Simulation summary

With r²SCAN, we obtain for Ag2CdGeS2Se2 [Fmm2] (remark: doubtful) a hole effective mass (harmonic mean over directions) of 0.262 m_e.
Calculations on Ga2AlBAs4 [P-42m] with DFT-LDA yield a hole effective mass (harmonic mean over directions) of 0.176 m_e, a polycrystalline shear modulus in the Voigt-Reuss-Hill approximation of 53.57 GPa, an isotropic Young's modulus in the Voigt–Reuss–Hill (VRH) scheme of 133.3 GPa, a C11 of 142.1 GPa and a C12 of 61.00 GPa.
With r²SCAN, we obtain for MgCdHgTe3 [Imm2] a hole effective mass (harmonic mean over directions) of 0.230 m_e.
Calculations on strontium metaplumbate [R-3] with GGA-PBEsol (remark: doubtful) yield a hole effective mass (harmonic mean over directions) of 2.081 m_e.